DFT results

an O vacancy with added H near the interface of amorphous Al2O3 on bixbyite In2O3(001), 0.0 Å into the bixbyite In2O3 from interface 1
functional: hybrid DFT (HSE06)
remark: one site in one model; the passivant doesn't stay bonded at the defect; a nearby site is lower; a lower state of another sort isn't counted; not checked against measurements
energy gained by binding a free H atom with the Fermi level at the top of the valence band of bixbyite In2O3: 4.87 eV
hydrogen binding energy referenced to the isolated atom (Fermi energy at the center of the bixbyite In2O3 bandgap, positive if favorable): 3.57 eV

oxygen vacancy with incorporated hydrogen near the interface of amorphous SiO2 on amorphous InGaZnO4, model 2, depth in a-InGaZnO4 = 3.4 Å, relative to interface 2
functional: HISS
remark: one site in one model; includes a wider rearrangement of the stack; a lower structure may be missing; the passivant doesn't stay bonded at the defect; not checked against measurements
dissociation energy for release of a free H atom, defect charge q = +2 in both initial and final states: 2.99 eV

N dangling bond (backed by two Si) with added H near the interface of nitrided SiO2 on Si(001), depth in a-SiO2 = 2.0 Å, relative to interface 2
functional: DFT (r2SCAN)
remark: one site in one model; a lower structure may be missing; the same calculation in HSE06 missed its lab check
H detachment energy to a free atom (electron chemical potential at the Si valence band top, positive if bound): 4.62 eV
E_bind (isolated H atom reference, E_F = E_V + E_g/2 of Si, > 0 if bound): 4.24 eV
hydrogen binding energy referenced to the free atom for a Fermi level at the silicon conduction band edge (positive when bound): 3.86 eV

an O vacancy with added H near the interface of amorphous Al2O3 on amorphous InGa3Zn2O8, 1.2 Å into the amorphous Al2O3 from interface 1
functional: DFT (r2SCAN)
remark: one site in one model; includes a wider rearrangement of the stack; not checked against measurements
dissociation energy for release of a free H atom, defect charge q = +1 in both initial and final states: 3.43 eV

a C dangling bond (backed by three Si, a C adatom over a second-layer C) with added H near the interface of SiO2 on the polar faces of 4H-SiC, 0.4 Å into the amorphous SiO2 from interface 1, the Si face, (0001), of 4H-SiC against SiO2
functional: HISS
remark: one site in one model; a lower structure may be missing; the same calculation in HSE06 missed its lab check
dissociation energy for release of a free H atom, defect charge q = +1 in both initial and final states: 1.92 eV
dissociation energy for release of a free H atom, defect charge q = 0 in both initial and final states: 4.68 eV
BE w.r.t. free H atom (positive = bound, midgap E_F in 4H-SiC): 3.68 eV
H removal energy referenced to the free atom at E_F = E_v + E_g of 4H-SiC (positive if bound): 4.68 eV

near-interfacial V_O defect with one H atom added, a-Al2O3 on a-In3GaZn2O8, depth in a-Al2O3 = 0.4 Å, relative to interface 2
functional: hybrid DFT (HSE06)
remark: one site in one model; a nearby site is lower; a lower state of another sort isn't counted; includes a wider rearrangement of the stack; a lower structure may be missing; the passivant doesn't stay bonded at the defect; its depth differs with its charge; not checked against measurements
E_b(H) at E_F = E_V of a-In3GaZn2O8 (vs. free H atom, E_b > 0 means bound): 4.51 eV
binding energy E_b referenced to an isolated H atom, positive for a bound state, for the Fermi level at the middle of the amorphous In3GaZn2O8 band gap: 3.38 eV

vacant Ga site with added H near the interface between amorphous Al2O3 and the amorphous InGaZnO4 beneath it, depth in a-InGaZnO4 = 2.2 Å, relative to interface 1
functional: HISS
remark: one site in one model; includes a wider rearrangement of the stack; the passivant doesn't stay bonded at the defect; an unsure charge correction; not checked against measurements
E_b(H) at E_F = E_V of a-InGaZnO4 (vs. free H atom, E_b > 0 means bound): 6.69 eV